Computed values

Q: What does PBEsol on r2SCAN geometries give for diffusion of interstitial Ga in molybdenum silicide Mo3Si in Pm-3n (remark: not checked against measurements)?
A: The barrier to long-range 3D migration is 1.19 eV and the highest saddle-point energy along the Ga diffusion path relative to bulk Ga is 7.31 eV.